First-principles data

Within DFT-PBE, MnHoB$_4$ in Pbam is found to have a formation energy of -0.67 eV atom⁻¹.